DFT results

Task: estimate the rev-vdW-DF2 result for Si(nPr)(OMe)3 adsorbed on bare Co(0001) (coverage 0.68 per nm², intact).
Answer: shortest bond from adsorbate O to surface Co 2.19 Å